Ga2InKRb in I4/mmm by r2SCAN -> mean atomic volume 31.4 Å³/atom